Calculated properties

compound, symmetry, system, functional, remark, result
TaVSi, "Pnma, orthorhombic", "(001) surface, film 7.8 angstroms in thickness", DFT-r2SCAN, -, average nearest-neighbor distance 2.489 Å; vertical distance between the film's topmost and bottommost nuclei 6.280 Å; smallest interatomic separation 2.432 Å
Rb2Cd2SSe2, "C2/m, monoclinic", -, AM05, doubtful, mh* (harmonic average over directions) 0.735 m0
Zr2Se3Te, "Cm, monoclinic", "freestanding sheet, thickness of 2 layers", HSE06+D3, -, calculated minimum vertical band gap 0.548 eV
Pt4Sn, "Imma, orthorhombic", "(001) surface, film 14.7 angstroms in thickness", DFT-PBEsol, -, density of electronic states g(E) within roughly 0.2 eV on either side of the Fermi level 0.843 states/eV per atom